Task: estimate the PBEsol result for rhombohedral LaPt₄Al₃ [R-3m, #166] (biaxial ε_∥ = +1.5%, (11-20) plane).
Answer: N(E) within ~0.2 eV of E_F 0.283 states/eV per atom, ΔE vs. the undeformed cell 4.962 meV atom⁻¹ and average in-plane stress (tensile positive) 2.997 GPa

Q: What does PBEsol give for trigonal CaMgPd₂Si₂ [P-3m1, #164] (with the lattice vectors of CaMgPd₂Ga₂)?
A: The N(E) within ~0.2 eV of E_F is 0.432 states/eV per atom, the Drude plasma energy ħω_p averaged over directions is 5.315 eV, the basal-plane Drude plasma energy ħω_p is 6.109 eV, the intraband plasma energy for polarisation parallel to the c axis is 3.178 eV, the direction-averaged resistivity scaling figure of merit (ρ_0λ) is 12.50 10⁻¹⁶ Ω m² and the basal-plane ρλ is 9.870 10⁻¹⁶ Ω m².

Task: estimate the PBEsol result for rhombohedral In₃P₂ [R-3m, #166] (with the lattice vectors of In₃As₂).
Answer: N(E) within ~0.2 eV of E_F 0.318 states/eV per atom

Q: What does MS2 give for hexagonal AlZrSiN [P6₃mc, #186]?
A: The N(E) within ~0.2 eV of E_F is 0.566 states/eV per atom.

Task: estimate the PBEsol result for Ti₂AlN MAX phase (biaxial ε_∥ = +1%, (0001) plane).
Answer: N(E) within ~0.2 eV of E_F 0.468 states/eV per atom, ΔE vs. the undeformed cell 2.606 meV atom⁻¹ and average in-plane stress (tensile positive) 3.325 GPa

Task: estimate the r2SCAN result for hexagonal ErAl₂ [P6/mmm, #191] (remark: doubtful).
Answer: N(E) within ~0.2 eV of E_F 0.791 states/eV per atom, mean Fermi velocity ⟨v_F⟩ 3.021 10⁵ m/s and DOS spin polarization near E_F -51.68 %

Q: What does HSE06 give for rhombohedral Au₂Cu₂SnSb [R3m, #160]?
A: The N(E) within ~0.2 eV of E_F is 0.301 states/eV per atom.

Q: What does SCAN+rVV10 give for tetragonal TiNiSi₄ [P4/mmm, #123] (+1.6% biaxial strain parallel to (100), zero out-of-plane strain)?
A: The N(E) within ~0.2 eV of E_F is 0.355 states/eV per atom, the ΔE vs. the undeformed cell is 8.958 meV atom⁻¹ and the average in-plane stress (tensile positive) is 5.758 GPa.